Computed values

crystal  space group  functional  remark  result
Ti$_{4}$B$_{3}$C  Cm  DFT (r2SCAN)  -  electronic density of states near the Fermi level (within about 0.4 eV) 0.443 states/eV per atom; Γ-point frequency of the computational cell's topmost phonon branch 755.6 cm-1
ordered Zr$_{0.5}$Ti$_{0.5}$V$_{5}$  C2/m  BEEF-vdW  -  electronic density of states near the Fermi level (within about 0.4 eV) 1.721 states/eV per atom
Mo$_{3}$SnS$_{5}$Te$_{3}$  P3m1  rVV10  doubtful  electronic density of states near the Fermi level (within about 0.4 eV) 0.253 states/eV per atom
AuSrBa  P2/m  DFT (r2SCAN)  -  electronic density of states near the Fermi level (within about 0.4 eV) 0.826 states/eV per atom; Γ-point frequency of the computational cell's topmost phonon branch 106.7 cm-1
Sn$_{2}$NbSr$_{2}$BaO$_{9}$  P3m1  DFT (r2SCAN)  doubtful: a missing or small moment may come from starting with too little spin, or none  electronic density of states near the Fermi level (within about 0.4 eV) 0.376 states/eV per atom
YLaSb  P4/nmm  DFT-LDA  -  electronic density of states near the Fermi level (within about 0.4 eV) 1.191 states/eV per atom
ZnRh$_{3}$CaSr  R3m  SG4  -  electronic density of states near the Fermi level (within about 0.4 eV) 0.902 states/eV per atom; excess enthalpy over a mechanical mixture of R$\bar{3}$m Sr$_{2}$Rh$_{3}$Zn and R$\bar{3}$m Ca$_{2}$Rh$_{3}$Zn 8.182 meV per atom
Ru$_{9}$MoNb$_{2}$  P$\bar{3}$m1  hybrid DFT (HSE06)  -  electronic density of states near the Fermi level (within about 0.4 eV) 0.826 states/eV per atom; Γ-point frequency of the computational cell's topmost phonon branch 224.1 cm-1; excess enthalpy over a mechanical mixture of Pm$\bar{3}$m NbRu$_{3}$ and Pm$\bar{3}$m MoRu$_{3}$ -2.757 meV per atom
Ru$_{2}$FeV$_{5}$  Cmmm  HSE12  -  electronic density of states near the Fermi level (within about 0.4 eV) 0.453 states/eV per atom
Os$_{2}$Ca$_{2}$Ge$_{2}$C  C2/m  DFT (PBEsol)  -  electronic density of states near the Fermi level (within about 0.4 eV) 0.360 states/eV per atom
V$_{5}$Nb  C2/m  optB88-vdW  -  electronic density of states near the Fermi level (within about 0.4 eV) 1.615 states/eV per atom
GaNiIrMg  I$\bar{4}$m2  DFT (r2SCAN)  -  electronic density of states near the Fermi level (within about 0.4 eV) 0.377 states/eV per atom
Sc$_{3}$SiO  P4/mbm  DFT-LDA  -  electronic density of states near the Fermi level (within about 0.4 eV) 0.644 states/eV per atom
Mg$_{5}$CaGe$_{2}$O$_{2}$  Imm2  TPSS  -  electronic density of states near the Fermi level (within about 0.4 eV) 0.094 states/eV per atom
Nb$_{3}$Ti$_{3}$C$_{4}$N$_{2}$  P4mm  DFT-LDA  -  electronic density of states near the Fermi level (within about 0.4 eV) 0.387 states/eV per atom
AgHfY  P2$_{1}$/m  MS-PBEl  -  electronic density of states near the Fermi level (within about 0.4 eV) 0.815 states/eV per atom
Sn$_{3}$NbS$_{8}$  P$\bar{3}$m1  DFT (PBEsol)  -  electronic density of states near the Fermi level (within about 0.4 eV) 0.298 states/eV per atom
Pd$_{4}$NiCoFe$_{2}$P$_{4}$  I$\bar{4}$2m  optB88-vdW  -  electronic density of states near the Fermi level (within about 0.4 eV) 0.440 states/eV per atom
Y6Si3Te2S  C2/m  TM  -  electronic density of states near the Fermi level (within about 0.4 eV) 0.300 states/eV per atom
Ti3ZnIn2  P4/mmm  r2SCAN+SOC  -  electronic density of states near the Fermi level (within about 0.4 eV) 0.859 states/eV per atom
In4SbAs3  Pm-3m  hybrid DFT (HSE06)  -  electronic density of states near the Fermi level (within about 0.4 eV) 0.463 states/eV per atom; Γ-point frequency of the computational cell's topmost phonon branch 172.9 cm-1; excess enthalpy over a mechanical mixture of Fm$\bar{3}$m InAs and Fm$\bar{3}$m InSb 36.02 meV per atom
ScBaP  P4/nmm  DFT (r2SCAN)  -  electronic density of states near the Fermi level (within about 0.4 eV) 0.865 states/eV per atom; Γ-point frequency of the computational cell's topmost phonon branch 316.8 cm-1
BaSrLa2Ag8  Immm  WC  -  electronic density of states near the Fermi level (within about 0.4 eV) 0.630 states/eV per atom
Pb$_{2}$CuAs$_{3}$  Cc  DFT (r2SCAN)  -  electronic density of states near the Fermi level (within about 0.4 eV) 0.217 states/eV per atom